Calculated properties

When Co2NiPt2CuAl6 in Pmm2, #25 is calculated with PET-OMat-S (machine-learned potential), the G_Hill is 64.37 GPa, the Young's modulus E in the Hill approximation is 170.4 GPa, the ω_max(Γ) of the simulation cell is 355.2 1/cm and the mixing energy relative to Co2Ni3CuAl6 and Co2Pt3CuAl6 in the Pmm2 structure is 1.883 meV atom⁻¹.
When VFeBi in F-43m, #216 is calculated with DFT-PBEsol, the G_Hill is 28.91 GPa, the Young's modulus E in the Hill approximation is 81.70 GPa, the C11 is 266.3 GPa, the C12 is 101.3 GPa, the C44 is 11.70 GPa and the ν_H is 0.413.
When ordered Hg0.75Zn0.25Se0.5Te0.5 in Cm, #8 is calculated with DFT-PBEsol, the G_Hill is 15.94 GPa, the Young's modulus E in the Hill approximation is 43.07 GPa, the ν_H is 0.351, the longitudinal sound velocity v_l (polycrystalline) is 3.035 km s⁻¹, the polycrystalline shear wave velocity is 1.456 km s⁻¹ and the Debye temperature (elastic) is 157.2 K.
We ran SevenNet-0 (machine-learned potential) on Cu2IrOsO6 in R-3, #148 and found that its G_Hill is 32.91 GPa, its Young's modulus E in the Hill approximation is 93.87 GPa, its ω_max(Γ) of the simulation cell is 566.7 1/cm and its mixing energy relative to CuOsO3 and CuIrO3 in the R-3c structure is -21.12 meV atom⁻¹.
We ran PET-OMat-S+D3(BJ) (machine-learned potential) on ordered Cd0.75Zn0.25Se in Pmm2, #25 and found that its G_Hill is 16.64 GPa and its Young's modulus E in the Hill approximation is 45.12 GPa.
When Al6As2PSb3 in Cm, #8 is calculated with PET-OMat-S (machine-learned potential), the G_Hill is 32.00 GPa, the Young's modulus E in the Hill approximation is 80.91 GPa, the ω_max(Γ) of the simulation cell is 387.9 1/cm, the mixing energy relative to Al2AsSb and Al2PSb in the R3m structure is -0.785 meV atom⁻¹, the ν_H is 0.264 and the theoretical Vickers hardness (H_v, empirical model) is 4.831 GPa.
We ran DFT-PBEsol on In2Te5 in I4/m, #87 and found that its G_Hill is 15.61 GPa, its Young's modulus E in the Hill approximation is 37.36 GPa, its C11 is 44.23 GPa, its C12 is 4.40 GPa, its C13 is 8.58 GPa and its C33 is 55.06 GPa.
When ordered K0.25Na0.75H in Pm-3m, #221 is calculated with DFT-PBEsol, the G_Hill is 16.41 GPa, the Young's modulus E in the Hill approximation is 39.04 GPa, the mixing energy relative to NaH and KH in the Fm-3m structure is 45.76 meV atom⁻¹, the ν_H is 0.189, the longitudinal sound velocity v_l (polycrystalline) is 5.454 km s⁻¹ and the polycrystalline shear wave velocity is 3.376 km s⁻¹.
When ordered Si0.5Sn0.25Ge0.25 in P-4m2, #115 is calculated with DFT (LDA), the G_Hill is 47.40 GPa, the Young's modulus E in the Hill approximation is 116.6 GPa, the ν_H is 0.230, the longitudinal sound velocity v_l (polycrystalline) is 5.593 km s⁻¹, the polycrystalline shear wave velocity is 3.311 km s⁻¹ and the Debye temperature (elastic) is 379.8 K.
When ordered Si0.625Ge0.375 in P-43m, #215 is calculated with GFN1-xTB (tight binding), the G_Hill is 41.25 GPa, the Young's modulus E in the Hill approximation is 105.4 GPa, the ΔH_mix from the Fd-3m end members Ge and Si is -67.55 meV atom⁻¹, the ν_H is 0.278, the theoretical Vickers hardness (H_v, empirical model) is 6.229 GPa and the longitudinal sound velocity v_l (polycrystalline) is 6.416 km s⁻¹.
When CaZnCu4 in Cmmm, #65 is calculated with PET-MAD-S 1.6 (machine-learned potential), the G_Hill is 41.13 GPa, the Young's modulus E in the Hill approximation is 106.9 GPa, the ω_max(Γ) of the simulation cell is 247.4 1/cm, the mixing energy relative to CaZn5 and CaCu5 in the P6/mmm structure is -23.90 meV atom⁻¹, the ν_H is 0.299 and the longitudinal sound velocity v_l (polycrystalline) is 4.670 km s⁻¹.
When ordered Cs0.5Rb0.5NiCl3 in P-6m2, #187 is calculated with DFT-PBE, the G_Hill is 5.83 GPa, the Young's modulus E in the Hill approximation is 15.51 GPa, the ω_max(Γ) of the simulation cell is 264.3 1/cm, the highest spin moment of any atom is 1.483 μB, the mixing energy relative to RbNiCl3 and CsNiCl3 in the P63/mmc structure is 1.900 meV atom⁻¹ and the ν_H is 0.331.